LaLu2TiO6 (P3m1, #156) by PBE => density of electronic states g(E) within roughly 0.2 eV on either side of the Fermi level 0.200 states/eV per atom, near-E_F spin polarization 99.77 %, largest single-site spin moment (m_max) 0.869 μ_B